First-principles data

r2SCAN+U run on YbCoGaO4 [R3m] finished: hole eff. mass (ab plane) = 7.2 m_e
r²SCAN run on Tl3ScAs2O8 [P-3m1] finished: hole eff. mass (ab plane) = 1.5 m_e, hole effective mass along the c axis = 20 m_e
r2SCAN+rVV10 run on RbSbH2Cl8 [P-1] finished: hole effective mass m_h* at 10° to the [1−10] axis = 1.7 m_e, hole effective mass m_h* at 11° to the [110] axis = 4.3 m_e, out-of-plane hole effective mass (⊥ ab) = 41 m_e
r²SCAN run on NaK3P2O7 [C2221] finished: hole effective mass along the c axis = 17 m_e, hole effective mass along the a axis = 31 m_e, hole effective mass along [010] = 42 m_e
r²SCAN run on Na6Cl5F [C2/m] finished: m_h at 2° to [100] = 2.2 m_e, hole effective mass along [010] = 2.8 m_e, m_h at 2° to the (001) plane normal = 20 m_e
r2SCAN+U run on W2AlNiO8 [P1] finished: m_h* along [01−1] = 7.0 m_e, hole effective mass along the a axis = 23 m_e
r2SCAN+rVV10 run on NaBBr3 [P21/c] finished: hole effective mass along [010] = 2.6 m_e, effective mass of holes at 21° to the bc-plane normal = 3.1 m_e, m_h* along [10−1] = 6.5 m_e
r2SCAN+rVV10 run on UMn2Tl3Se6 [C2/m] finished: m_h at 6° to [100] = 0.54 m_e, hole effective mass along [010] = 0.79 m_e, m_h at 6° to the (001) plane normal = 2.1 m_e
r²SCAN run on SmP3O9 [C2221] finished: hole effective mass along [010] = 1.8 m_e, hole effective mass along the a axis = 3.1 m_e
r2SCAN+rVV10 run on KZnP [P-6m2] finished: hole eff. mass (ab plane) = 0.31 m_e, hole effective mass along the c axis = 8.9 m_e
r2SCAN+U run on Ba5Co5O14 [C2] finished: hole effective mass along [010] = 1.5 m_e, hole effective mass along the a axis = 10 m_e
r²SCAN run on NbLaBa2O6 [I4/m] finished: hole eff. mass (ab plane) = 2.0 m_e, hole effective mass along the c axis = 4.9 m_e
r2SCAN+rVV10 run on C4H12AlF5N10 [Fdd2] finished: hole effective mass along the c axis = 4.5 m_e, hole effective mass along the a axis = 8.7 m_e, hole effective mass along [010] = 29 m_e
r2SCAN+rVV10 run on NpK2Br2Cl4 [C2/m] finished: hole effective mass along [010] = 12 m_e, m_h at 6° to [100] = 14 m_e, m_h at 6° to the (001) plane normal = 28 m_e
r²SCAN run on ZnSiAsP [I212121] finished: hole effective mass along the c axis = 0.39 m_e, hole effective mass along the a axis = 0.42 m_e, hole effective mass along [010] = 0.47 m_e
r2SCAN+rVV10 run on C12H6N2O2S2 [P21/c] finished: hole effective mass along [010] = 3.0 m_e